First-principles data

* amorphous InGaZnO$_4$ with a low mass density of 4.75 g cm⁻³, O atom (bonded to 1 Ga and 2 Zn at 1.81 to 1.99 Å), defect-free, melt-quenched sample 1: r²SCAN with semicore states (remark: such values missed their lab check; a learned potential made the glass) nuclear quadrupole coupling constant C_Q of ¹⁷O 4.37 MHz
* amorphous In-Ga-Zn oxide (In:Ga:Zn = 3:1:2), O atom (bonded to 1 In, 1 Ga and 1 Zn at 1.83 to 2.30 Å), defect-free, quenched sample 6: r2SCAN (remark: such values missed their lab check; a learned potential made the glass) nuclear quadrupole coupling constant C_Q of ¹⁷O 2.72 MHz, EFG tensor asymmetry 0.84
* non-crystalline In–Ga–Zn oxide with [In]:[Ga]:[Zn] = 1:3:6, O atom (bonded to 1 Ga and 3 Zn at 1.92 to 2.04 Å), defect-free, melt-quenched sample 1: HSE06 on r²SCAN geometries (remark: such values missed their lab check; a learned potential made the glass) nuclear quadrupole coupling constant C_Q of ¹⁷O -2.58 MHz
* non-crystalline In–Ga–Zn oxide with [In]:[Ga]:[Zn] = 4:2:3, O atom (bonded to 2 In and 1 Ga at 1.79 to 2.16 Å), defect-free, melt-quenched sample 1: r²SCAN with semicore states (remark: such values missed their lab check; a learned potential made the glass; the sign means little, as η is near 1) nuclear quadrupole coupling constant C_Q of ¹⁷O -3.25 MHz
* non-crystalline In-Zn oxide of metal composition In:Zn = 1:2, O atom (bonded to 1 In and 2 Zn; 1.58 Å from the defect) at interstitial H (charge +1; as a hydroxyl; nearest metals Zn at 2.4 Å, Zn at 2.6 Å, Zn at 2.6 Å, In at 2.7 Å and In at 2.8 Å): HSE06 on r²SCAN geometries (remark: such values missed their lab check; a learned potential made the glass) nuclear quadrupole coupling constant C_Q of ¹⁷O -4.27 MHz
* non-crystalline In–Ga–Zn oxide with [In]:[Ga]:[Zn] = 5:1:3, O atom (bonded to 1 In and 3 Zn; 3.41 Å from the defect) at an O vacancy (charge 0; the missing O was bonded to 1 Ga and 2 Zn; nearest metals Ga at 1.6 Å, Zn at 1.7 Å, Zn at 1.7 Å, Zn at 3.0 Å and Zn at 3.2 Å): r2SCAN (remark: such values missed their lab check; a learned potential made the glass) nuclear quadrupole coupling constant C_Q of ¹⁷O -4.68 MHz, EFG tensor asymmetry 0.78
* amorphous In-Ga-Zn oxide (In:Ga:Zn = 2:1:2), O atom (bonded to 1 In and 3 Zn; 3.17 Å from the defect) at an O vacancy holding one H (charge +1; as H on metal; the missing O was bonded to 2 In and 2 Zn; nearest metals Zn at 1.8 Å, Zn at 1.9 Å, In at 2.2 Å, In at 2.6 Å and Ga at 3.4 Å): LAK on r²SCAN geometries (remark: such values missed their lab check; a learned potential made the glass) nuclear quadrupole coupling constant C_Q of ¹⁷O 1.43 MHz
* non-crystalline In-Zn oxide of metal composition In:Zn = 1:5, O atom (bonded to 1 In and 3 Zn; 3.47 Å from the defect) at interstitial H (charge -1; as H on metal; nearest metals Zn at 1.6 Å, Zn at 1.7 Å, Zn at 2.7 Å, Zn at 2.7 Å and Zn at 2.8 Å): LAK on r²SCAN geometries (remark: such values missed their lab check; a learned potential made the glass; usually not the lowest form at this charge) nuclear quadrupole coupling constant C_Q of ¹⁷O -2.25 MHz
* non-crystalline In-Ga oxide of metal composition In:Ga = 1:5, O atom (bonded to 1 In and 2 Ga at 1.83 to 2.10 Å), defect-free, melt-quenched sample 2: LAK on r²SCAN geometries (remark: such values missed their lab check; a learned potential made the glass; the sign means little, as η is near 1) nuclear quadrupole coupling constant C_Q of ¹⁷O 4.00 MHz
* non-crystalline In–Ga–Zn oxide with [In]:[Ga]:[Zn] = 3:2:1, O atom (bonded to 4 In at 2.23 to 2.33 Å), defect-free, melt-quenched sample 1: r²SCAN with semicore states (remark: such values missed their lab check; a learned potential made the glass) nuclear quadrupole coupling constant C_Q of ¹⁷O -1.82 MHz
* non-crystalline In–Ga–Zn oxide with [In]:[Ga]:[Zn] = 5:1:6, O atom (bonded to 1 In and 3 Zn; 3.86 Å from the defect) at an O vacancy holding one H (charge -1; as H on metal; the missing O was bonded to 1 In and 3 Zn; nearest metals Zn at 1.6 Å, Zn at 1.8 Å, In at 2.0 Å, Zn at 2.2 Å and Zn at 3.1 Å): HSE06 on r²SCAN geometries (remark: such values missed their lab check; a learned potential made the glass; it may ionize in a larger cell; metals trap two of the electrons, and in HSE06 such forms are almost never as stable as charge +1) nuclear quadrupole coupling constant C_Q of ¹⁷O 1.65 MHz
* amorphous In-Ga-Zn oxide (In:Ga:Zn = 1:2:1), O atom (bonded to 1 In and 2 Ga; 2.70 Å from the defect) at an O vacancy holding two H (charge +2; as one H on metal and a hydroxyl; the missing O was bonded to 1 In, 2 Ga and 1 Zn; nearest metals Zn at 1.8 Å, In at 2.0 Å, Ga at 2.4 Å, Ga at 2.8 Å and Ga at 3.2 Å): HSE06 on r²SCAN geometries (remark: such values missed their lab check; a learned potential made the glass; includes a lasting rearrangement of the glass) nuclear quadrupole coupling constant C_Q of ¹⁷O 5.65 MHz